First-principles data

- peroxide center from intrinsic hole trapping (q = +2) in amorphous indium-gallium-zinc oxide with a metal atom ratio of 10:1:1, Fermi level at the conduction band minimum, against the perfect film: r²SCAN (remark: a learned potential made the glass; not checked against measurements, and a related check on crystals missed) standard deviation over sites at the top of the valence band of the formation energy (charge +2) 0.28 eV
- self-trapped holes (a peroxide at charge +2) in amorphous InGaZnO4 of low density (5.53 g/cm³), Fermi level at the conduction band minimum, against the perfect film: HSE06 (remark: a learned potential made the glass; not checked against measurements, and a related check on crystals missed) standard deviation over sites at the top of the valence band of the formation energy (charge +2) 0.35 eV